Relaxed structures from a DFT study of interstitial H in amorphous In-La oxide (In:La = 5:1)

They can include metastable forms and reference structures, such as a clean host or a free molecule. Learned potentials proposed many of the starting structures, and made any amorphous part.

A periodic cell (HIn50La10O90, charge +1), relaxed in r2SCAN:
151
Lattice="12.7897 0 0 0 12.7897 0 0 0 12.7897" pbc="T T T"
O 2.554 2.331 0.266
O 9.898 5.413 0.375
O 3.393 5.467 0.519
O 1.832 12.199 0.487
In 6.068 1.506 0.648
La 3.568 7.746 0.632
In 3.927 11.954 0.563
O 7.585 9.21 0.825
La 7.523 6.734 0.853
O 4.729 10.115 1.005
O 10.864 8.58 1.07
In 9.113 3.564 1.369
In 9.46 10.118 1.363
O 5.127 3.366 1.485
O 0.368 6.976 1.508
O 11.881 11.213 1.528
O 9.15 12.32 1.496
In 0.035 9.153 1.644
O 4.568 0.626 1.807
In 10.999 6.577 1.759
In 10.988 0.362 2.001
O 7.57 1.959 1.985
O 0.13 1.172 2.064
In 3.261 2.502 2.239
O 5.573 7.333 2.188
O 1.524 3.893 2.351
O 7.766 4.748 2.4
O 10.458 2.492 2.528
In 1.165 12.034 2.486
O 1.736 9.981 2.586
In 12.463 3.082 2.888
O 9.265 7.057 2.886
O 11.869 5.129 3.048
O 2.818 7.318 2.992
La 6.37 9.597 3.059
In 8.077 0.215 3.187
In 1.3 5.844 3.202
In 6.438 3.294 3.303
O 8.758 10.279 3.294
O 2.55 0.586 3.528
O 6.41 11.949 3.482
In 4.625 6.261 3.701
In 4.616 0.117 3.962
O 4.617 2.358 3.966
O 11.961 9.421 3.99
H 12.537 10.212 3.979
O 10.036 0.333 4.064
In 2.876 9.113 4.14
In 8.062 5.895 4.305
O 4.436 10.449 4.34
In 9.351 8.626 4.359
O 0.184 12.05 4.352
O 7.671 1.875 4.563
O 3.107 4.967 4.551
O 6.104 5.032 4.569
O 7.3 7.946 4.612
In 9.809 2.38 4.758
O 11.975 2.982 4.981
O 9.39 4.417 4.989
In 11.346 5.27 5.116
O 0.482 6.327 5.139
In 1.508 0.479 5.426
O 10.68 7.3 5.408
O 4.372 7.574 5.355
In 4.032 3.409 5.721
La 11.113 11.688 5.653
In 12.495 8.363 5.791
O 1.743 8.799 5.839
O 5.234 0.141 6.008
O 9.649 9.741 6.117
O 2.785 11.772 6.222
O 2.631 1.958 6.429
La 2.503 6.512 6.403
In 4.811 10.845 6.409
In 7.002 1.311 6.464
O 8.329 6.423 6.58
O 5.855 2.979 6.718
O 9.288 2.055 6.848
La 6.189 7.274 6.835
O 12.718 0.832 6.935
O 12.577 10.335 7.003
In 12.429 2.895 7.137
O 11.237 4.632 7.145
O 6.521 9.745 7.203
O 3.93 4.767 7.438
In 9.84 7.63 7.414
In 1.839 10.302 7.502
In 8.382 10.693 7.514
In 3.59 0.512 7.7
O 3.744 9.438 7.742
La 8.855 4.386 7.809
O 11.987 7.83 7.82
O 7.694 12.658 7.823
O 10.323 11.735 7.955
O 0.856 4.272 8.109
In 9.587 0.817 8.504
O 4.976 11.854 8.533
In 5.506 3.752 8.645
In 12.293 5.866 8.64
O 6.894 5.442 8.678
O 1.99 6.614 8.713
O 9.3 9.233 8.719
O 1.988 12.184 8.687
In 11.518 9.994 8.792
O 10.104 6.196 8.948
In 0.171 0.412 9.067
O 7.222 2.594 9.136
O 5.219 7.71 9.145
In 5.383 9.861 9.145
O 4.237 1.928 9.152
O 11.41 1.851 9.197
In 2.675 4.681 9.152
O 1.392 9.307 9.502
In 3.144 8.018 9.769
La 6.241 0.375 10.038
O 12.36 11.486 10.099
O 9.64 3.95 10.348
O 4.637 4.934 10.289
O 8.811 0.799 10.39
In 6.319 6.433 10.439
O 7.057 10.184 10.464
O 11.197 9.037 10.663
O 1.288 0.879 10.819
O 2.223 3.7 10.837
O 12.256 6.118 10.828
In 9.007 9.184 10.795
O 4.09 9.698 10.909
La 2.108 11.21 10.87
In 3.215 1.839 11.035
In 7.744 3.24 11.036
In 10.089 5.911 11.045
In 0.277 8.119 11.017
In 10.839 2.376 11.227
O 8.418 7.247 11.254
O 4.065 12.691 11.406
O 2.138 7.26 11.532
O 5.654 2.443 11.604
O 6.92 4.944 12.012
O 9.607 10.779 12.07
In 11.716 11.066 12.064
O 5.642 7.524 12.153
In 6.026 9.649 12.203
In 8.885 0.035 12.284
O 11.275 0.457 12.421
In 4.847 4.346 12.378
O 0.577 9.712 12.4
O 6.788 12.625 12.366
O 9.022 2.34 12.49
O 12.335 3.135 12.468
La 1.232 4.864 12.515
In 0.665 1.335 12.771

A periodic cell (HIn50La10O90, charge +1), relaxed in HSE06:
151
Lattice="12.7897 0 0 0 12.7897 0 0 0 12.7897" pbc="T T T"
O 2.508 2.326 0.27
O 9.907 5.43 0.384
O 3.341 5.432 0.484
O 1.843 12.165 0.519
In 6.078 1.531 0.631
La 3.576 7.674 0.646
In 3.923 11.954 0.574
O 7.558 9.194 0.823
La 7.52 6.723 0.857
O 4.708 10.105 0.983
O 10.846 8.589 1.125
In 9.141 3.568 1.382
In 9.428 10.116 1.352
O 5.111 3.381 1.48
O 0.34 6.991 1.534
In 0.029 9.162 1.548
O 11.886 11.215 1.525
O 9.152 12.319 1.493
O 4.589 0.641 1.77
In 10.986 6.581 1.786
In 10.989 0.349 2.024
O 0.114 1.194 2.04
O 7.557 1.949 1.99
In 3.259 2.51 2.22
O 5.554 7.289 2.193
O 1.503 3.888 2.375
O 7.773 4.737 2.378
O 10.459 2.484 2.54
In 1.15 12.056 2.499
O 1.562 9.968 2.729
In 12.458 3.07 2.941
O 9.248 7.031 2.901
O 2.815 7.305 3.011
La 6.358 9.58 3.036
O 11.852 5.118 3.054
In 8.067 0.21 3.178
In 1.277 5.843 3.196
In 6.442 3.288 3.272
O 8.742 10.23 3.282
O 6.395 11.934 3.421
O 2.593 0.568 3.513
In 4.631 6.247 3.739
In 4.655 0.162 3.936
O 4.631 2.361 3.944
H 12.685 10.023 3.923
O 10.016 0.317 4.072
In 2.84 9.083 4.161
O 11.899 9.516 4.184
In 8.042 5.873 4.308
O 4.441 10.341 4.34
O 0.181 12.205 4.34
In 9.312 8.589 4.369
O 6.113 4.99 4.543
O 7.665 1.845 4.563
O 3.131 4.934 4.559
O 7.269 7.919 4.6
In 9.792 2.367 4.774
O 11.94 2.992 5.008
O 9.372 4.409 4.981
In 11.32 5.262 5.121
O 0.471 6.304 5.129
In 1.558 0.495 5.434
O 10.672 7.287 5.42
O 4.372 7.477 5.427
La 11.157 11.583 5.557
In 4.08 3.395 5.72
In 12.501 8.322 5.834
O 1.748 8.751 5.869
O 5.282 0.097 5.967
O 9.609 9.7 6.115
O 2.794 11.761 6.229
O 2.732 1.92 6.416
La 2.49 6.439 6.407
In 4.81 10.839 6.375
In 7.016 1.293 6.466
O 8.315 6.441 6.595
O 5.871 2.944 6.757
O 9.246 2.088 6.857
La 6.194 7.326 6.858
O 0.034 0.886 6.955
O 12.601 10.321 7.041
In 12.405 2.909 7.179
O 11.194 4.623 7.151
O 6.533 9.781 7.197
In 9.826 7.654 7.416
O 3.91 4.699 7.455
In 1.858 10.29 7.513
In 8.389 10.718 7.489
In 3.606 0.491 7.72
O 3.785 9.492 7.734
La 8.826 4.411 7.814
O 11.976 7.804 7.829
O 10.336 11.749 7.852
O 7.722 12.68 7.865
O 0.836 4.348 8.086
In 9.647 0.816 8.445
O 5.016 11.897 8.547
In 12.217 5.854 8.634
In 5.489 3.739 8.665
O 6.868 5.43 8.684
O 2.105 6.642 8.71
O 9.307 9.28 8.718
O 2.02 12.169 8.705
In 11.49 10.055 8.783
O 10.064 6.219 8.952
In 0.219 0.426 9.053
O 11.479 1.896 9.109
In 5.398 9.907 9.139
O 4.236 1.905 9.182
O 7.195 2.591 9.219
In 2.663 4.696 9.156
O 5.257 7.754 9.16
O 1.438 9.319 9.508
In 3.182 8.034 9.797
La 6.224 0.436 10.035
O 12.341 11.527 10.083
O 9.619 3.984 10.345
O 4.628 4.942 10.293
O 9.122 0.897 10.405
In 6.299 6.431 10.431
O 7.051 10.152 10.492
O 11.204 9.066 10.631
O 1.299 0.855 10.835
O 2.219 3.691 10.819
O 12.243 6.146 10.802
In 9.008 9.191 10.785
O 4.103 9.716 10.891
La 2.115 11.217 10.877
In 0.285 8.142 10.952
In 3.208 1.833 11.056
In 10.783 2.342 11.144
In 7.74 3.298 11.066
In 10.083 5.922 11.052
O 8.432 7.264 11.275
O 4.07 12.692 11.429
O 2.126 7.298 11.545
O 5.605 2.471 11.62
O 6.893 4.971 12.016
In 11.703 11.1 12.047
O 9.605 10.782 12.07
O 5.615 7.49 12.159
In 5.995 9.593 12.192
In 8.927 0.065 12.277
O 12.311 3.12 12.337
O 6.859 12.734 12.286
In 4.83 4.354 12.372
O 0.547 9.733 12.355
O 11.28 0.449 12.45
O 8.989 2.382 12.501
La 1.195 4.833 12.472
In 0.621 1.345 12.755

A periodic cell (HIn50La10O90, charge -1), relaxed in r2SCAN:
151
Lattice="12.7897 0 0 0 12.7897 0 0 0 12.7897" pbc="T T T"
O 2.539 2.388 0.274
O 9.899 5.426 0.352
O 3.332 5.482 0.538
O 1.838 12.215 0.514
In 3.926 11.963 0.599
In 6.115 1.549 0.684
La 3.495 7.765 0.675
La 7.531 6.745 0.895
O 7.547 9.219 0.879
O 10.816 8.591 1.034
O 4.687 10.104 1.014
In 9.426 10.147 1.34
In 9.131 3.58 1.409
O 5.143 3.426 1.548
O 0.359 7.015 1.53
O 9.147 12.336 1.495
O 11.867 11.238 1.575
In 11.019 6.577 1.728
O 4.562 0.69 1.771
In 12.699 9.21 1.852
In 11 0.399 1.976
O 7.604 1.941 2.042
O 0.162 1.199 2.052
O 5.568 7.319 2.222
In 3.283 2.521 2.258
O 1.542 3.891 2.38
O 7.774 4.754 2.431
O 10.492 2.513 2.524
In 1.163 12.033 2.511
O 1.751 9.975 2.589
O 9.271 7 2.832
In 12.492 3.066 2.929
O 11.872 5.107 3.022
O 2.824 7.29 3.029
La 6.411 9.556 3.126
In 1.28 5.848 3.176
In 8.113 0.11 3.282
O 8.821 10.303 3.317
O 6.359 11.934 3.26
In 6.5 3.269 3.353
O 2.601 0.591 3.524
In 4.647 6.221 3.725
In 4.658 0.124 3.946
O 11.736 9.246 3.928
O 10.116 0.35 4.011
O 4.679 2.337 3.983
In 2.864 9.108 4.149
In 9.564 8.571 4.229
O 4.454 10.404 4.346
O 0.214 12.191 4.35
In 8.107 5.897 4.362
O 7.693 1.804 4.599
O 3.173 4.915 4.58
O 6.135 5.002 4.623
O 7.403 7.937 4.61
In 9.826 2.324 4.796
O 11.992 2.984 5.016
O 9.387 4.355 4.992
In 11.367 5.177 5.125
O 0.5 6.264 5.12
La 11.12 11.409 5.337
In 1.563 0.515 5.442
O 10.651 7.109 5.42
O 4.402 7.541 5.377
H 8.214 11.87 5.643
In 12.461 8.311 5.691
In 4.172 3.4 5.753
O 1.733 8.74 5.829
O 5.296 0.072 5.981
O 9.75 9.493 6.12
O 2.797 11.751 6.23
O 2.77 1.945 6.428
La 2.499 6.46 6.394
In 4.8 10.813 6.409
In 7.09 1.166 6.508
O 8.285 6.36 6.622
O 5.953 2.88 6.802
O 9.278 2.045 6.876
La 6.197 7.279 6.856
O 12.599 10.328 6.949
O 0.108 0.913 6.979
In 12.463 2.916 7.218
O 11.219 4.597 7.194
O 6.514 9.737 7.194
In 8.386 10.8 7.207
In 9.805 7.667 7.368
O 4.011 4.754 7.466
In 1.823 10.272 7.499
In 3.615 0.489 7.721
O 10.386 11.747 7.711
La 8.853 4.361 7.834
O 11.995 7.833 7.753
O 3.741 9.434 7.774
O 0.912 4.406 8.027
O 7.704 12.7 8.11
In 9.701 0.751 8.453
O 4.994 11.86 8.538
In 12.258 5.915 8.61
O 9.238 9.363 8.648
In 5.53 3.716 8.7
O 2.099 6.659 8.703
In 11.453 10.06 8.697
O 2.033 12.144 8.715
O 6.919 5.392 8.774
O 10.08 6.262 8.936
In 0.236 0.417 9.058
O 11.521 1.927 9.109
In 5.436 9.883 9.144
O 4.249 1.912 9.186
In 2.712 4.721 9.159
O 5.273 7.736 9.166
O 7.224 2.568 9.283
O 1.395 9.327 9.527
In 3.168 8.065 9.78
La 6.242 0.397 10.05
O 12.302 11.525 10.066
O 4.631 4.946 10.333
O 9.251 0.909 10.436
O 9.635 4.006 10.352
In 6.312 6.45 10.477
O 7.028 10.201 10.539
O 11.179 9.061 10.579
In 8.991 9.234 10.712
O 1.329 0.867 10.832
O 2.192 3.693 10.798
O 12.253 6.157 10.806
O 4.099 9.712 10.905
La 2.109 11.21 10.9
In 10.081 5.968 11.03
In 0.258 8.172 11.03
In 3.254 1.856 11.081
In 10.807 2.355 11.149
In 7.748 3.333 11.1
O 8.401 7.3 11.26
O 4.072 12.676 11.435
O 2.125 7.293 11.541
O 5.565 2.483 11.671
O 6.899 4.983 12.077
O 9.598 10.799 12.051
In 11.712 11.065 12.063
O 5.593 7.506 12.196
In 5.99 9.608 12.235
In 8.933 0.079 12.286
O 6.86 12.739 12.316
O 12.321 3.131 12.371
In 4.824 4.382 12.437
O 11.326 0.447 12.476
O 8.99 2.388 12.52
La 1.206 4.857 12.473
O 0.527 9.727 12.452
In 0.662 1.349 12.763

A periodic cell (HIn50La10O90, charge -1), relaxed in HSE06:
151
Lattice="12.7897 0 0 0 12.7897 0 0 0 12.7897" pbc="T T T"
O 2.516 2.381 0.284
O 9.918 5.443 0.349
O 3.316 5.46 0.505
O 1.839 12.213 0.528
In 3.913 11.956 0.608
In 6.105 1.556 0.666
La 3.516 7.716 0.694
La 7.524 6.73 0.89
O 7.522 9.197 0.871
O 4.673 10.095 0.99
O 10.799 8.614 1.077
In 9.381 10.14 1.318
In 9.158 3.584 1.403
O 5.137 3.43 1.531
O 9.149 12.333 1.484
O 0.329 7.049 1.584
O 11.896 11.267 1.595
O 4.568 0.69 1.75
In 11.007 6.588 1.742
In 12.672 9.236 1.864
In 10.996 0.396 1.99
O 7.589 1.935 2.025
O 0.15 1.217 2.05
In 3.288 2.537 2.242
O 5.561 7.287 2.234
O 1.537 3.898 2.408
O 7.792 4.748 2.391
O 10.494 2.507 2.522
In 1.149 12.054 2.519
O 1.71 9.994 2.61
O 9.262 7 2.837
In 12.488 3.067 2.952
O 11.858 5.101 3.019
O 2.832 7.283 3.062
La 6.409 9.542 3.117
In 1.26 5.859 3.174
In 8.1 0.12 3.257
In 6.508 3.275 3.316
O 8.799 10.272 3.292
O 6.353 11.925 3.263
O 2.623 0.564 3.528
In 4.664 6.216 3.771
In 4.686 0.17 3.93
O 10.098 0.342 4.011
O 4.688 2.347 3.957
O 11.732 9.269 3.965
In 2.812 9.119 4.138
In 9.556 8.571 4.23
In 8.106 5.897 4.356
O 4.473 10.279 4.372
O 0.208 12.23 4.362
O 7.691 1.794 4.587
O 3.208 4.888 4.6
O 6.174 4.976 4.579
O 7.398 7.933 4.606
In 9.813 2.321 4.802
O 11.969 2.987 5.021
O 9.384 4.357 4.969
In 11.353 5.177 5.119
O 0.502 6.245 5.114
La 11.128 11.39 5.326
O 10.658 7.114 5.405
In 1.588 0.493 5.452
O 4.438 7.421 5.479
H 8.225 11.881 5.649
In 12.471 8.29 5.693
In 4.183 3.368 5.754
O 1.739 8.712 5.833
O 5.312 0.041 5.948
O 9.736 9.497 6.114
O 2.795 11.726 6.242
O 2.825 1.891 6.41
La 2.513 6.42 6.393
In 4.796 10.806 6.395
In 7.085 1.152 6.49
O 8.306 6.375 6.624
O 5.95 2.852 6.814
O 9.269 2.069 6.881
La 6.236 7.331 6.886
O 0.179 0.961 7.01
O 12.602 10.314 6.963
In 12.445 2.93 7.231
O 11.201 4.596 7.185
O 6.52 9.766 7.205
In 8.388 10.817 7.201
In 9.822 7.681 7.359
O 3.969 4.67 7.483
In 1.827 10.255 7.51
In 3.606 0.466 7.746
O 11.999 7.804 7.732
O 10.391 11.772 7.686
La 8.844 4.389 7.826
O 3.754 9.466 7.779
O 0.873 4.42 8.069
O 7.71 12.724 8.109
In 9.699 0.765 8.44
O 5.01 11.881 8.54
In 12.218 5.911 8.607
O 9.25 9.386 8.639
In 5.519 3.713 8.697
O 2.182 6.66 8.698
In 11.439 10.1 8.696
O 2.03 12.131 8.727
O 6.901 5.398 8.753
O 10.067 6.274 8.932
In 0.25 0.427 9.068
O 11.532 1.927 9.096
In 5.433 9.908 9.145
O 4.242 1.891 9.202
In 2.701 4.717 9.164
O 5.292 7.763 9.182
O 7.204 2.589 9.323
O 1.413 9.327 9.535
In 3.181 8.071 9.797
La 6.223 0.435 10.041
O 12.295 11.543 10.067
O 9.642 4.027 10.348
O 4.638 4.946 10.326
O 9.308 0.922 10.431
In 6.297 6.44 10.463
O 11.178 9.065 10.544
O 7.021 10.164 10.553
In 8.993 9.236 10.696
O 1.333 0.86 10.845
O 2.214 3.692 10.805
O 12.248 6.182 10.794
O 4.098 9.718 10.892
La 2.105 11.211 10.906
In 10.084 5.984 11.027
In 0.258 8.195 11.02
In 3.256 1.843 11.098
In 10.815 2.372 11.122
In 7.771 3.356 11.105
O 8.415 7.308 11.264
O 4.064 12.663 11.45
O 2.116 7.324 11.562
O 5.508 2.481 11.678
O 9.603 10.799 12.046
O 6.892 4.983 12.062
In 11.706 11.091 12.068
O 5.582 7.477 12.199
In 5.967 9.569 12.223
O 6.898 0.016 12.271
In 8.957 0.097 12.275
O 12.335 3.121 12.325
In 4.821 4.38 12.419
La 1.206 4.841 12.443
O 0.488 9.747 12.441
O 11.324 0.444 12.491
O 9.004 2.414 12.511
In 0.653 1.346 12.767

A periodic cell (HIn50La10O90, charge +1), relaxed in r2SCAN:
151
Lattice="12.7897 0 0 0 12.7897 0 0 0 12.7897" pbc="T T T"
In 0.65 1.245 0.021
O 2.494 2.353 0.294
O 9.904 5.426 0.323
O 3.287 5.461 0.525
In 6.076 1.611 0.61
In 3.92 11.979 0.629
O 1.832 12.168 0.587
La 3.518 7.744 0.658
O 7.519 9.206 0.814
La 7.506 6.727 0.896
O 4.699 10.115 0.992
O 10.859 8.648 1.061
In 9.115 3.566 1.313
In 9.364 10.121 1.315
O 5.112 3.442 1.544
O 0.329 6.97 1.452
O 9.181 12.334 1.48
In 0.067 9.113 1.627
In 10.97 6.599 1.72
O 4.62 0.689 1.788
O 7.587 1.969 1.964
In 11.008 0.389 2.053
O 0.16 1.169 2.133
O 11.869 11.14 2.098
O 5.542 7.308 2.196
In 3.265 2.528 2.264
O 1.506 3.898 2.361
O 7.823 4.748 2.434
O 10.448 2.506 2.51
O 1.75 9.926 2.586
In 1.24 12.018 2.608
O 9.242 7.073 2.83
In 12.457 3.075 2.909
O 11.832 5.129 3.008
O 2.771 7.269 2.963
H 11.697 10.632 2.952
La 6.36 9.578 3.079
In 8.082 0.202 3.169
In 1.24 5.843 3.158
In 6.486 3.308 3.306
O 8.708 10.307 3.262
O 6.405 11.942 3.446
O 2.638 0.639 3.533
In 4.577 6.189 3.656
In 4.693 0.197 3.966
O 4.683 2.392 4.001
O 11.624 9.421 4.033
O 10.037 0.34 4.067
In 9.517 8.665 4.247
In 2.885 9.058 4.157
In 8.075 5.928 4.335
O 4.433 10.426 4.329
O 0.293 12.186 4.432
O 7.67 1.846 4.563
O 3.122 4.924 4.588
O 6.099 5.042 4.577
O 7.365 7.954 4.618
In 9.795 2.379 4.753
O 11.942 3.019 4.991
O 9.347 4.419 5.042
In 11.334 5.237 5.103
O 0.439 6.336 5.084
O 4.308 7.581 5.253
O 10.574 7.181 5.432
In 1.613 0.582 5.457
La 11.199 11.55 5.492
In 12.438 8.379 5.682
In 4.201 3.467 5.771
O 1.714 8.746 5.83
O 5.314 0.168 6.015
O 9.61 9.63 6.132
O 2.833 11.792 6.232
La 2.435 6.444 6.392
In 4.817 10.886 6.374
In 7.074 1.309 6.517
O 2.793 2.006 6.454
La 6.1 7.422 6.697
O 9.26 2.053 6.843
O 6.03 3.045 6.827
O 8.143 6.389 6.754
O 0.092 0.92 6.934
O 12.638 10.359 6.959
O 6.535 9.802 7.136
In 12.48 2.948 7.17
O 11.232 4.642 7.161
In 9.747 7.666 7.364
In 8.41 10.73 7.449
O 4.054 4.799 7.489
In 1.872 10.28 7.48
In 3.618 0.507 7.721
O 11.956 7.887 7.744
O 3.791 9.392 7.698
La 8.893 4.375 7.775
O 10.361 11.74 7.771
O 0.939 4.458 7.93
O 7.743 12.66 7.93
In 9.694 0.797 8.44
O 4.985 11.834 8.512
In 12.263 5.94 8.581
O 2.069 6.667 8.71
O 9.282 9.293 8.716
In 11.502 9.995 8.675
O 2.051 12.159 8.703
In 5.528 3.645 8.778
O 10.097 6.276 8.918
In 0.256 0.449 9.023
O 11.566 1.988 9.026
In 2.706 4.723 9.144
O 5.342 7.685 9.104
In 5.427 9.851 9.096
O 4.242 1.901 9.184
O 7.25 2.306 9.312
O 7.154 5 9.278
O 1.425 9.326 9.502
In 3.194 8.037 9.765
O 12.357 11.505 9.95
La 6.179 0.326 10.071
O 9.72 3.998 10.287
O 4.598 4.982 10.318
O 9.629 0.709 10.464
In 6.311 6.447 10.5
O 7.025 10.212 10.479
O 11.196 9.089 10.613
O 1.313 0.838 10.844
O 2.151 3.68 10.768
O 12.267 6.158 10.775
In 8.958 9.198 10.76
O 4.118 9.693 10.848
In 7.756 3.48 10.942
La 2.116 11.219 10.882
In 10.097 5.961 11.001
In 0.289 8.154 10.978
In 3.226 1.859 11.095
In 10.851 2.389 11.074
O 8.401 7.267 11.272
O 2.137 7.338 11.542
O 4.053 12.658 11.45
O 5.409 2.489 11.624
In 11.62 11.005 11.824
O 9.536 10.786 12.052
O 6.871 4.939 12.174
O 5.584 7.51 12.173
In 5.968 9.618 12.186
In 8.933 0.126 12.293
O 6.869 12.768 12.31
O 8.967 2.397 12.393
O 12.289 3.023 12.411
In 4.79 4.395 12.423
O 0.475 9.786 12.406
La 1.179 4.794 12.483
O 11.461 0.185 12.66

A periodic cell (HIn50La10O90, charge +1), relaxed in HSE06:
151
Lattice="12.7897 0 0 0 12.7897 0 0 0 12.7897" pbc="T T T"
In 0.63 1.212 0.04
O 2.442 2.353 0.31
O 9.921 5.446 0.314
O 3.271 5.43 0.482
In 6.064 1.61 0.608
In 3.904 11.96 0.64
O 1.829 12.151 0.626
La 3.538 7.685 0.665
O 7.509 9.184 0.796
La 7.502 6.713 0.878
O 4.689 10.098 0.966
O 10.866 8.675 1.098
In 9.141 3.565 1.31
In 9.342 10.115 1.296
O 5.102 3.446 1.541
O 0.306 6.994 1.477
O 9.189 12.335 1.476
In 0.087 9.136 1.582
In 10.96 6.617 1.722
O 4.599 0.695 1.76
O 7.578 1.971 1.949
In 11.012 0.364 2.083
O 0.144 1.172 2.148
O 5.537 7.27 2.195
O 11.897 11.129 2.151
In 3.262 2.534 2.252
O 1.491 3.905 2.39
O 7.841 4.745 2.397
O 10.445 2.498 2.517
O 1.723 9.915 2.634
In 1.238 12.015 2.645
O 9.24 7.08 2.831
In 12.446 3.072 2.933
O 11.812 5.129 3.002
O 2.775 7.238 2.969
La 6.358 9.576 3.044
H 11.718 10.604 2.989
In 1.204 5.858 3.144
In 8.076 0.21 3.152
O 8.686 10.278 3.234
In 6.493 3.315 3.274
O 6.389 11.949 3.364
O 2.662 0.618 3.543
In 4.584 6.171 3.681
In 4.726 0.24 3.943
O 4.698 2.4 3.98
O 10.019 0.333 4.078
O 11.588 9.457 4.115
In 2.881 9.017 4.172
In 8.066 5.934 4.307
In 9.504 8.671 4.255
O 4.466 10.318 4.354
O 6.131 5.025 4.537
O 0.291 12.234 4.46
O 7.674 1.839 4.553
O 3.162 4.89 4.617
O 7.351 7.954 4.598
In 9.781 2.382 4.764
O 11.91 3.031 4.999
O 9.33 4.433 5.033
In 11.312 5.246 5.094
O 0.431 6.323 5.072
O 4.289 7.509 5.294
O 10.569 7.188 5.437
In 1.648 0.574 5.473
La 11.205 11.525 5.483
In 12.442 8.368 5.695
In 4.226 3.437 5.78
O 1.714 8.712 5.841
O 5.363 0.136 5.963
O 9.567 9.637 6.137
O 2.843 11.781 6.248
O 2.866 1.958 6.444
La 2.433 6.386 6.387
In 4.822 10.898 6.359
In 7.081 1.303 6.505
La 6.112 7.508 6.681
O 8.126 6.432 6.769
O 9.245 2.081 6.86
O 6.038 3.021 6.851
O 0.178 0.987 6.971
O 12.647 10.358 6.97
O 6.547 9.84 7.145
In 12.463 2.975 7.184
O 11.209 4.648 7.151
In 9.736 7.696 7.359
O 4.024 4.721 7.512
In 1.882 10.264 7.48
In 8.415 10.76 7.457
La 8.872 4.422 7.746
O 11.944 7.89 7.741
O 3.816 9.427 7.688
O 10.367 11.769 7.739
In 3.609 0.486 7.754
O 7.758 12.685 7.937
O 0.905 4.498 7.951
In 9.7 0.809 8.439
O 5.006 11.857 8.503
In 12.214 5.948 8.567
O 2.157 6.675 8.697
O 9.3 9.333 8.719
In 11.497 10.017 8.668
O 2.05 12.145 8.716
In 5.516 3.625 8.794
O 10.075 6.299 8.907
In 0.269 0.457 9.032
O 11.577 1.992 9.015
O 5.365 7.707 9.1
In 5.429 9.876 9.089
O 4.228 1.879 9.209
In 2.698 4.728 9.154
O 7.154 4.988 9.278
O 7.209 2.309 9.388
O 1.445 9.328 9.495
In 3.214 8.048 9.771
O 12.347 11.518 9.936
La 6.142 0.353 10.093
O 9.741 4.029 10.27
O 4.605 4.971 10.315
O 9.68 0.728 10.466
In 6.295 6.435 10.475
O 7.014 10.186 10.49
O 11.206 9.1 10.597
O 12.261 6.184 10.747
O 2.147 3.671 10.76
In 8.953 9.206 10.751
O 4.126 9.7 10.825
O 1.307 0.816 10.865
In 7.8 3.515 10.933
La 2.114 11.214 10.881
In 10.863 2.423 11.042
In 10.102 5.988 10.992
In 0.302 8.165 10.951
In 3.205 1.846 11.119
O 8.415 7.278 11.271
O 2.144 7.385 11.549
O 4.032 12.634 11.469
O 5.309 2.463 11.662
In 11.609 11.006 11.798
O 9.534 10.785 12.045
O 6.867 4.927 12.16
O 5.58 7.48 12.162
In 5.95 9.579 12.171
O 6.913 0.042 12.284
In 8.966 0.153 12.291
O 9 2.429 12.382
O 12.298 2.995 12.383
In 4.797 4.385 12.411
O 0.46 9.8 12.38
La 1.18 4.738 12.479
O 11.471 0.141 12.697
